Calculated properties

Q: What does DFT-LDA give for Cd$_{3}$S$_{2}$Se (space group Cm) (-0.75% biaxial strain in the (100) plane)?
A: The effective mass of electrons is 0.08 m_0.

Task: estimate the PBEsol+D3 result for SnMgO$_{2}$ (space group P4mm) (at 6 GPa).
Answer: effective mass of electrons 0.41 m_0

Task: estimate the r²SCAN+D3(BJ) result for stannic selenide (space group Ibam).
Answer: effective mass of electrons 0.51 m_0
Experimentally, SnSe2 (trigonal, P-3m1) has an electron mass of 2.9 m_e (density-of-states).

Q: What does PW91 give for corundum-type diindium trioxide?
A: The effective mass of electrons is 0.16 m_0.
As measured, In2O3 (Ia-3) has an electron mass of 0.3 m_e (density-of-states).